DFT results

A cadmium atom occupying a tungsten lattice site (Cd_W) in WO3 (space group P21/c, No. 14) was studied in hybrid DFT (HSE06), where its d_min(Cd–O), q = +4 equals 2.03 Å, its off-center displacement of Cd (charge state +4) equals 0.28 Å, its d_min(Cd–O), q = +3 equals 2.10 Å, its off-center displacement of Cd (charge state +3) equals 0.28 Å, its d_min(Cd–O), q = +2 equals 2.12 Å and its off-center displacement of Cd (charge state +2) equals 0.29 Å.